Computed values

freestanding (100)-oriented antipolar Pbca HfO$_2$ thin film with a thickness of 6 cation layers, Miller indices based on a 10.0 × 5.2 × 5.0 Å unit cell, replacement of 3 O with 2 N, 1 such per 26 Å² cell on each surface
functional: r2SCAN+rVV10
remark: not checked against measurements
surface stress along the 5.04 Å cell edge (tensile positive): -1.48 N/m
surface stress in the in-plane direction orthogonal to the 5.04 Å edge of the surface cell (positive values tensile): 1.96 N/m
absolute in-plane shear surface stress parallel to the 5.04 Å cell edge: 5.41 N/m